monoclinic ordered K1.5Rb0.5PdO2 (space group Cm) / DFT-r2SCAN / Rb–neighbour distance averaged over the 17 closest atoms 3.214 Å / K–neighbour distance averaged over the 17 closest atoms 3.207 Å